Compound & Space group & Functional & Formation enthalpy [eV per atom] \\
\hline
HgSn$_{4}$SeTe$_{4}$ & I4mm, no. 107 & optB88-vdW & -0.27 \\
Sr$_{2}$Au$_{2}$Zn$_{3}$Si$_{3}$ & C2, no. 5 & PBEsol & -0.39 \\
Ba2Zn2PSbF2 & P4mm & LDA & -1.92 \\
ScZr$_{3}$Ge$_{2}$ & P$\bar{4}$m2, no. 115 & PBEsol & -0.71 \\